Calculated properties

Co (cobalt) [Pm-3n] by r2SCAN-L => net spin moment 1.71 μ_B/atom [experimental value: Co (P63/mmc): saturation moment per atom = 1.7 μB (bulk)]
LaNiO2 [P4/mmm], uniaxially strained by +2.4% along [001] by LDA => net spin moment 0.03 μ_B/atom
Mg2GdCu [I4/mmm], using the Mg2GdAg cell parameters by HSE12s => net spin moment 0.00 μ_B/atom
Pt4NiAg [P4/mmm], spins ferromagnetic by optB86b-vdW+SOC => net spin moment 0.19 μ_B/atom